First-principles data

With HSE06, we obtain for V_In near the interface of Al2O3 with cation-terminated In0.5Ga0.5As(001) (3.3 Å into the In0.5Ga0.5As from interface 2, the lower cation-terminated (001) face of In0.5Ga0.5As against Al2O3, at a site bonded to 4 As, Fermi level at the VBM of In0.5Ga0.5As, against tetragonal In) (remark: one site in one model; the defect moves or rebonds away from this site; not converged with the cell's size; a hybrid's energy for a metal is a doubtful reference; not checked against measurements) a ΔE_f, charge state +3 of 1.57 eV.

Calculations on interstitial O2 in amorphous In-Ga-O (In:Ga = 1:5) (next to a void, where at charge 0 it settles as triplet-state O2, both O atoms lacking metal bonds, Fermi level at the bottom of the conduction band, O2 gas as the reference state) with DD-PBE0 (remark: a learned potential made the glass; not checked against measurements, and a related check on crystals missed; without dispersion; one site in one model) yield a ΔE_f (charge 0) of 0.67 eV, a ΔE_f (charge -1) of -0.31 eV and a ΔE_f (charge -2) of -1.70 eV.

Calculations on ZnCl adsorbed on Ru(0001) precovered with 15.7 Zn per nm² (1.02 nm² cell) with optB88-vdW//rev-vdW-DF2 (remark: the same calculation in rev-vdW-DF2 missed its lab check on clean surfaces) yield an energy of formation from Zn(s), HCl(g) and H2(g) of -0.92 eV.